Simulation summary

We ran r²SCAN on Rh6Sr2P5 [I4/mmm] and found that its electrons per atom (filled shells, Rh 4d) is 8.2, its band centre from the Fermi level (filled shells, Rh 4d) is -3.64 eV, its electrons per atom (filled shells, P 3p) is 3.7 and its band centre from the Fermi level (filled shells, P 3p) is -4.85 eV.
When dicopper sulfate (Cu2SO4) [C2/c] is calculated with r²SCAN, the electrons per atom (filled shells, Cu 3d) is 9.7, the band centre from the valence band top (filled shells, Cu 3d) is -1.33 eV, the electrons per atom (filled shells, S 3p) is 1.3, the band centre from the valence band top (filled shells, S 3p) is -9.53 eV, the electrons per atom (filled shells, O 2p) is 4.7 and the band centre from the valence band top (filled shells, O 2p) is -6.21 eV.
When ordered TlI0.6Br0.4 [C2/m] is calculated with r²SCAN+rVV10, the electrons per atom (filled shells, Tl 6s) is 2.0, the band centre from the valence band top (filled shells, Tl 6s) is -4.15 eV, the electrons per atom (filled shells, Tl 6p) is 0.9, the electrons per atom (filled shells, I 5p) is 5.2, the band centre from the valence band top (filled shells, I 5p) is -1.68 eV and the electrons per atom (filled shells, Br 4p) is 5.4.
We ran r²SCAN on Cu2Pd9W [P4/mmm] and found that its electrons per atom (filled shells, W 5d) is 4.7, its band centre from the Fermi level (filled shells, W 5d) is -3.56 eV, its electrons per atom (filled shells, Pd 4d) is 9.3, its band centre from the Fermi level (filled shells, Pd 4d) is -2.95 eV, its electrons per atom (filled shells, Cu 3d) is 9.8 and its band centre from the Fermi level (filled shells, Cu 3d) is -2.02 eV.
When C2H8Ag2ClN5O3S2 [P-1] is calculated with r²SCAN+rVV10, the electrons per atom (filled shells, Cl 3p) is 5.6 and the band centre from the valence band top (filled shells, Cl 3p) is -2.39 eV.
When C6H9KO8 [P2_1] is calculated with r²SCAN+rVV10, the electrons per atom (filled shells, K 3p) is 6.0, the band centre from the valence band top (filled shells, K 3p) is -11.20 eV, the electrons per atom (filled shells, H 1s) is 0.5, the band centre from the valence band top (filled shells, H 1s) is -5.98 eV, the electrons per atom (filled shells, C 2p) is 2.3 and the band centre from the valence band top (filled shells, C 2p) is -5.57 eV.
We ran r²SCAN on Ca2SnGe [Amm2] and found that its electrons per atom (filled shells, Ge 4p) is 3.6 and its band centre from the Fermi level (filled shells, Ge 4p) is -2.46 eV.
We ran r²SCAN+rVV10 on C13H9Cl2NO3S [P-1] and found that its electrons per atom (filled shells, C 2p) is 2.7, its band centre from the valence band top (filled shells, C 2p) is -4.55 eV, its electrons per atom (filled shells, H 1s) is 0.7, its band centre from the valence band top (filled shells, H 1s) is -5.75 eV, its electrons per atom (filled shells, O 2p) is 4.7 and its band centre from the valence band top (filled shells, O 2p) is -3.52 eV.
When Na2K4TeO6 [P2_1/c] is calculated with r²SCAN, the electrons per atom (filled shells, O 2p) is 5.2 and the band centre from the valence band top (filled shells, O 2p) is -1.41 eV.
When Ga2Au5YCa [P4/mmm] is calculated with r²SCAN, the electrons per atom (filled shells, Y 4d) is 1.9, the band centre from the Fermi level (filled shells, Y 4d) is -2.71 eV, the electrons per atom (filled shells, Au 5d) is 9.7, the band centre from the Fermi level (filled shells, Au 5d) is -4.93 eV, the electrons per atom (filled shells, Ga 4s) is 1.2 and the band centre from the Fermi level (filled shells, Ga 4s) is -7.67 eV.
We ran r²SCAN+U+rVV10 on CrAg2KCl6 [R3] and found that its electrons per atom (filled shells, K 3p) is 6.0, its band centre from the valence band top (filled shells, K 3p) is -12.44 eV, its electrons per atom (filled shells, Ag 4d) is 9.9, its band centre from the valence band top (filled shells, Ag 4d) is -1.86 eV, its electrons per atom (filled shells, Cr 3d) is 4.4 and its band centre from the valence band top (filled shells, Cr 3d) is -2.99 eV.
We ran r²SCAN on KAu(IO3)4 [P1] and found that its electrons per atom (filled shells, O 2p) is 4.9 and its band centre from the valence band top (filled shells, O 2p) is -2.22 eV.
When attakolite (CaMnAl4SiO20P3H5) is calculated with r²SCAN+U, the electrons per atom (filled shells, Si 3p) is 0.9, the band centre from the valence band top (filled shells, Si 3p) is -5.21 eV, the electrons per atom (filled shells, P 3p) is 1.1, the band centre from the valence band top (filled shells, P 3p) is -6.38 eV, the electrons per atom (filled shells, O 2p) is 5.1 and the band centre from the valence band top (filled shells, O 2p) is -3.98 eV.
When Ga4Nb2Ca [I4/mmm] is calculated with r²SCAN, the electrons per atom (filled shells, Nb 4d) is 4.4, the band centre from the Fermi level (filled shells, Nb 4d) is -1.91 eV, the electrons per atom (filled shells, Ga 4s) is 1.1, the band centre from the Fermi level (filled shells, Ga 4s) is -6.68 eV, the electrons per atom (filled shells, Ga 4p) is 2.3 and the band centre from the Fermi level (filled shells, Ga 4p) is -2.86 eV.
When BBN (BaBi2Nb2O9) [Cmc2_1] is calculated with r²SCAN, the electrons per atom (filled shells, Nb 4d) is 2.6, the band centre from the valence band top (filled shells, Nb 4d) is -3.52 eV, the electrons per atom (filled shells, O 2p) is 5.0 and the band centre from the valence band top (filled shells, O 2p) is -2.14 eV.
When lithium strontium hexafluoroaluminate (LiSrAlF6) [P2_1/c] is calculated with r²SCAN, the electrons per atom (filled shells, Al 3p) is 0.5, the band centre from the valence band top (filled shells, Al 3p) is -2.83 eV, the electrons per atom (filled shells, F 2p) is 5.7 and the band centre from the valence band top (filled shells, F 2p) is -1.53 eV.